Computed values

G-phase Sc₆Co₁₆Si₇ | r2SCAN meta-GGA | C11 307 GPa | C12 88.3 GPa | C44 88.1 GPa